crystal & symmetry & case & theory & total spin magnetic moment of the cell [μB] & maximum atom-resolved spin moment [μB] \\
\hline
Ba$_{2}$S$_{8}$Sn$_{3}$ & C2/m, no. 12 & point defect As$_{S}$ (site 2 of 3), 1 in 16 & GAM & 1 & 0.377 \\